Calculated properties

- Sn2SeTe in Pmn2_1, #31, uniaxial [100] strain of +1.6%: r2SCAN directional harmonic mean hole mass ⟨1/mh*⟩⁻¹ 0.194 m₀
- C4HN5 in P2_1/c, #14, uniaxial [100] strain of +1.5%: r²SCAN+D3(BJ) directional harmonic mean hole mass ⟨1/mh*⟩⁻¹ 5.907 m₀
- C8H6Br2N2 in Pca21: r²SCAN+D3(BJ) directional harmonic mean hole mass ⟨1/mh*⟩⁻¹ 1.636 m₀
- C8H6Cl4 in P-1, #2, cell parameters taken from C8H6Br4: LDA (remark: doubtful) directional harmonic mean hole mass ⟨1/mh*⟩⁻¹ 4.250 m₀
- C28H12F4N4O2S2 in P-1, #2, at 2 gigapascals: r²SCAN+D4 (remark: doubtful) directional harmonic mean hole mass ⟨1/mh*⟩⁻¹ 1.101 m₀
- AlGa6PSb6 in Imm2, #44: r²SCAN+rVV10 directional harmonic mean hole mass ⟨1/mh*⟩⁻¹ 0.193 m₀
- beta-Li3TaO4 in C2/c, +1% uniaxial strain along [001]: r2SCAN (remark: doubtful) directional harmonic mean hole mass ⟨1/mh*⟩⁻¹ 1.943 m₀
- GeSi13 in Cm, #8: r2SCAN directional harmonic mean hole mass ⟨1/mh*⟩⁻¹ 0.213 m₀
- C2H4N2Se2 in P2_1/c, #14, at 2 gigapascals: r²SCAN+D3(BJ) directional harmonic mean hole mass ⟨1/mh*⟩⁻¹ 1.737 m₀
- NiSr3O4 in Pm-3m, #221, cell parameters taken from Sr3PbO4: HSE06 directional harmonic mean hole mass ⟨1/mh*⟩⁻¹ 0.950 m₀, highest spin moment of any atom 1.784 Bohr magnetons
- AgCNSe in Pnnm, #58, ε_biax = +1.2% in the (010) plane: PBEsol directional harmonic mean hole mass ⟨1/mh*⟩⁻¹ 0.590 m₀, energy relative to the unstrained structure 0.488 meV atom⁻¹, half-trace of the in-plane stress tensor (compression negative) 0.396 GPa
- La2GdO4Cl in P4/mmm, #123: SOGGA directional harmonic mean hole mass ⟨1/mh*⟩⁻¹ 1.524 m₀, highest spin moment of any atom 6.777 Bohr magnetons